Simulation summary

crystal & space group & theory & remark & formation energy [eV atom⁻¹] & measured \\
\hline
Cs4ClF3 & Pm-3m & GGA-PBEsol & - & -2.4 & - \\
B$_{3}$GaP$_{4}$ & P$\bar{4}$3m & GGA-PBEsol & - & -0.2 & - \\
ClCsO$_{3}$ & R3m & GGA-PBEsol & - & -0.9 & formation enthalpy -411.7 kJ/mol, or -0.8534 eV/atom (298.15 K) \\
zinc-blende CdSe & F-43m & revPBE+D3(BJ) & - & -0.5 & CdSe (α, P63mc): formation enthalpy -146.2 kJ/mol (298.15 K, vapour pressure) \\
Nb2ZrTiN4 & P4mm & WC & doubtful: it includes the strain energy of another functional's geometry & -1.8 & - \\
TiMoN & I41md & optB88-vdW & - & -1.0 & - \\
Mo2IrCu & P4mm & r2SCAN meta-GGA & - & 0.1 & - \\
NbSiC2 & P-4m2 & optB88-vdW & doubtful: it includes the strain energy of another functional's geometry & 0.0 & - \\
Br$_{6}$FeMg$_{2}$ & Fm$\bar{3}$m & WC & doubtful: it includes the strain energy of another functional's geometry & -0.6 & - \\
C$_{3}$MoW$_{2}$ & P$\bar{6}$m2 & r2SCAN meta-GGA & - & -0.2 & - \\
antiperovskite BiCa$_{3}$N & Pm$\bar{3}$m & GGA-PBEsol & - & -1.1 & - \\
Al$_{3}$Ru$_{4}$Si & Im$\bar{3}$m & PET-OMAD-S (machine-learned potential) & - & -0.7 & - \\
CuGaS$_{2}$ (copper gallium sulfide) & R$\bar{3}$m & WC & doubtful: it includes the strain energy of another functional's geometry & -0.4 & - \\
GaInP$_{3}$Sb & P3m1 & PET-OMAD-S (machine-learned potential) & - & 0.1 & - \\
PtSiTi & F$\bar{4}$3m & GGA-PBEsol & - & -1.0 & - \\
heazlewoodite (nickel subsulfide) & - & GGA-PBEsol & - & -0.5 & formation enthalpy -203 kJ/mol (trigonal, 298 K) \\